At the r2SCAN + spin-orbit coupling level, mobile holes (h⁺) in C4H12N12Na2O6 in C2/m (remark: The holes are so heavy that they may hop rather than move in bands, which the calculation assumes) shows a thermopower at 900 K for a doping level of 1e+18 cm⁻³ of 742 μV/K, a thermopower at 900 K for a doping level of 1e+19 cm⁻³ of 543 μV/K, a thermopower at 900 K for a doping level of 1e+20 cm⁻³ of 344 μV/K and a thermopower at 900 K for a doping level of 1e+21 cm⁻³ of 134 μV/K.

At the r2SCAN + spin-orbit coupling level, electron transport in Mg2ZnTe3 in Cc shows a thermopower at 900 K for a doping level of 1e+18 cm⁻³ of -491 μV/K, a thermopower at 900 K for a doping level of 1e+19 cm⁻³ of -307 μV/K, a thermopower at 900 K for a doping level of 1e+20 cm⁻³ of -195 μV/K and a thermopower at 900 K for a doping level of 1e+21 cm⁻³ of -124 μV/K.

At the r2SCAN + spin-orbit coupling level, mobile holes (h⁺) in ordered W0.5Mo0.5Te2 in Cmm2 (remark: The undoped crystal's own electrons and holes change the coefficient by 10 μV/K or more up to 10¹⁹ per cm³ at 900 K, and the second set's often at heavier doping and lower temperature too. Those values hang on the gap, and on giving electrons and holes the same relaxation time. r2SCAN usually makes a gap too narrow. HSE06 gives these bands a gap of 1.07 eV) shows a thermopower at 900 K for a doping level of 1e+18 cm⁻³ of 112 μV/K, a thermopower at 900 K for a doping level of 1e+19 cm⁻³ of 452 μV/K, a thermopower at 900 K for a doping level of 1e+20 cm⁻³ of 288 μV/K and a thermopower at 900 K for a doping level of 1e+21 cm⁻³ of 129 μV/K.

At the r2SCAN + spin-orbit coupling level, mobile holes (h⁺) in C6H8AgN3O2 in P21 shows a thermopower at 900 K for a doping level of 1e+18 cm⁻³ of 778 μV/K, a thermopower at 900 K for a doping level of 1e+19 cm⁻³ of 579 μV/K, a thermopower at 900 K for a doping level of 1e+20 cm⁻³ of 380 μV/K and a thermopower at 900 K for a doping level of 1e+21 cm⁻³ of 178 μV/K.

At the r2SCAN + spin-orbit coupling level, mobile holes (h⁺) in aluminum phosphate (AlPO4) in I-4 (remark: The holes are so heavy that they may hop rather than move in bands, which the calculation assumes) shows a thermopower at 900 K for a doping level of 1e+18 cm⁻³ of 904 μV/K, a thermopower at 900 K for a doping level of 1e+19 cm⁻³ of 706 μV/K, a thermopower at 900 K for a doping level of 1e+20 cm⁻³ of 507 μV/K and a thermopower at 900 K for a doping level of 1e+21 cm⁻³ of 310 μV/K.

According to HSE06 + spin-orbit coupling, electrons in Pt9Cu3B5 in P-62m has a thermopower at 900 K for a doping level of 1e+18 cm⁻³ of -23 μV/K, a thermopower at 900 K for a doping level of 1e+19 cm⁻³ of -22 μV/K, a thermopower at 900 K for a doping level of 1e+20 cm⁻³ of -22 μV/K and a thermopower at 900 K for a doping level of 1e+21 cm⁻³ of -20 μV/K.

At the HSE06 + spin-orbit coupling level, holes in Ba2CaWO6 in C2/m shows a thermopower at 900 K for a doping level of 1e+18 cm⁻³ of 871 μV/K, a thermopower at 900 K for a doping level of 1e+19 cm⁻³ of 673 μV/K, a thermopower at 900 K for a doping level of 1e+20 cm⁻³ of 474 μV/K and a thermopower at 900 K for a doping level of 1e+21 cm⁻³ of 276 μV/K.

At the r2SCAN + spin-orbit coupling level, mobile holes (h⁺) in SrTe3O8 in P42/m shows a thermopower at 900 K for a doping level of 1e+18 cm⁻³ of 752 μV/K, a thermopower at 900 K for a doping level of 1e+19 cm⁻³ of 553 μV/K, a thermopower at 900 K for a doping level of 1e+20 cm⁻³ of 355 μV/K and a thermopower at 900 K for a doping level of 1e+21 cm⁻³ of 162 μV/K.